Simulation summary

## hexagonal Ag₂Al₃Sr (space group P6/mmm, No. 191)
r2SCAN results
formation energy from the elements: -0.30 eV atom⁻¹

## tetragonal AuNb₇ (space group P4/mmm, No. 123)
r2SCAN results
σ_abs/V for a small spherical nanoparticle in water at λ = 400–700 nm: 13 μm²/μm³
σ_abs/V for a small spherical nanoparticle in water at λ = 700–1350 nm: 3.3 μm²/μm³

## monoclinic Li₄O₆RhZr (space group C2, No. 5)
r2SCAN results
electron effective mass at 8° from [101]: 7.5 m_e
b-axis electron effective mass: 10 m_e
electron effective mass at 8° from [101̄]: 15 m_e

## Na2ScInBr6 (space group R3)
r2SCAN+rVV10 results
calculated minimum direct energy gap: 2.55 eV

## orthorhombic CoNi₂Ti₆ (space group Amm2, No. 38)
r2SCAN results
interband contribution to ε_2 at 3 eV: 24
interband contribution to ε_2 at 5 eV: 7.7

## orthorhombic AuGeLa₄O (space group Cmcm, No. 63)
r2SCAN results
interband contribution to ε_2 at 3 eV: 9.2
interband contribution to ε_2 at 5 eV: 6.6

## orthorhombic AuBi₂Pd₈ (space group Imm2, No. 44)
r2SCAN results
partial DOS of Pd 4d states at E_F per eV and Pd atom: 0.43
partial DOS of Au 5d states at E_F per eV and Au atom: 0.15
partial DOS of Bi 6s states at E_F per eV and Bi atom: 0.12
partial DOS of Bi 6p states at E_F per eV and Bi atom: 0.51

## monoclinic K₃Sc₂Te₆U (space group C2/m, No. 12)
r2SCAN+rVV10 results
formation energy from the elements: -1.40 eV atom⁻¹